First-principles data

Task: estimate the r2SCAN result for Sb3Sc4Se [Pm-3m].
Answer: ΔEf -1.31 eV/atom

Q: What does PBEsol give for Cu2Si [P4/nmm] (lattice parameters set to Ni2Si values)?
A: The mean density of states in a window of roughly ±0.2 eV centred on EF is 0.274 states/eV per atom, the free-carrier plasma energy averaged over all directions is 8.941 eV, the ωp (basal plane) is 9.710 eV, the intraband plasma energy for polarisation parallel to the c axis is 7.159 eV, the (ρλ)_avg over directions is 6.822 10⁻¹⁶ Ω m² and the product of resistivity and electron mean free path in the ab plane is 5.831 10⁻¹⁶ Ω m².

Task: estimate the r2SCAN result for Hf3InTi [Imm2] (+2% uniaxial strain parallel to [100]).
Answer: calculated energy gap 0.00 eV

Q: What does PBEsol give for Hf2O [P-3m1]?
A: The phonon resistivity ρph perpendicular to c at T = 300 K is 31.48 μΩ-cm, the phonon-limited resistivity along the c axis at 300 K is 11.56 μΩ-cm, the λe-ph is 0.330 and the conduction-electron mean free path at 300 K is 8.501 nm.